First-principles data

clean (0001) face of Al2O3 in the alpha phase, surface Al atom (bonded to 3 O, and to O of the adsorbate; 0.3 Å above the adsorbate-free surface's top heavy atom) beside reacted hexafluoroacetylacetone (enol) (split into C5HF6O2 (on Al) and H (on O)), θ = 0.73 nm⁻²
functional: PBEsol ΔSCF on r²SCAN+rVV10 geometries
remark: its lab check passed, but had no case like this; its calibration, in a metal, may not carry over; other products may be lower
core-level Al 2p3/2 binding energy (from the vacuum level of the adsorbate-free surface, calibrated to one measured line): 78.79 eV

pristine RuAl (110) facet, surface Al atom (bonded to 6 Ru and 3 Al, and to F of the adsorbate; 0.1 Å above the adsorbate-free surface's top heavy atom) beside intact adsorbed TaF5, θ = 1.00 nm⁻²
functional: r²SCAN ΔSCF on r²SCAN+rVV10 geometries
remark: its lab check passed, but had no case like this; its calibration, in a metal, may not carry over
core-level Al 2p3/2 binding energy (from the Fermi level, calibrated to one measured line): 72.37 eV

pristine NiAl (110) facet, surface Al atom (bonded to 6 Ni and 2 Al, and to 2 F and N of the adsorbate; 0.4 Å above the adsorbate-free surface's top heavy atom) beside reacted NF3 (split into N (on Al and Ni) and 3 × F (on Al)), θ = 1.08 nm⁻²
functional: RPBE ΔSCF on r²SCAN+rVV10 geometries
remark: its lab check passed, but had no case like this; its calibration, in a metal, may not carry over; other products may be lower
core-level Al 2p3/2 binding energy (from the Fermi level, calibrated to one measured line): 74.03 eV